gas-phase dissociative electron attachment e⁻ + Hf(GeH3)(NMe2)3 → Hf(NMe2)3 + GeH3⁻ / B2GP-PLYP-D3(BJ)//ωB97X-D3(BJ) (remark: not checked against measurements) / thermochemical threshold energy at 0 K 1.78 eV
gas-phase dissociative electron attachment e⁻ + BCl2(NHtBu) → BCl2⁻ + NHtBu / CCSD(T)//ωB97X-D3(BJ) (remark: not checked against measurements) / thermochemical threshold energy at 0 K 4.14 eV
gas-phase dissociative ionization e⁻ + Al(MeCp)Me2 → AlMe2⁺ + MeCp + 2 e⁻ / CCSD(T)//ωB97X-D3(BJ) (remark: not checked against measurements) / thermochemical threshold energy at 0 K 9.56 eV
the gas-phase dissociative ionization e⁻ + SiMe3(iBu) → SiMe3⁺ + iBu + 2 e⁻ / CCSD(T)//ωB97X-D3(BJ) (remark: not checked against measurements) / thermochemical threshold energy at 0 K 10.07 eV
gas-phase dissociative ionization e⁻ + Mg(NH2)(NHtBu) → Mg(NH2)⁺ + NHtBu + 2 e⁻ / CCSD(T)//ωB97X-D3(BJ) (remark: not checked against measurements) / thermochemical threshold energy at 0 K 10.50 eV
gas-phase dissociative ionization e⁻ + GeMe2(tBu) → GeMe2⁺ + tBu + 2 e⁻ / CCSD(T)//ωB97X-D3(BJ) (remark: not checked against measurements) / thermochemical threshold energy at 0 K 9.76 eV
the gas-phase dissociative electron attachment e⁻ + TeCl(OtBu) → Te(OtBu) + Cl⁻ / ωB97M-V//ωB97X-D3(BJ) (remark: not checked against measurements) / thermochemical threshold energy at 0 K -0.85 eV
gas-phase dissociative electron attachment e⁻ + SbH2(NHtBu) → SbH(NHtBu) + H⁻ / CCSD(T)//ωB97X-D3(BJ) (remark: not checked against measurements) / thermochemical threshold energy at 0 K 1.95 eV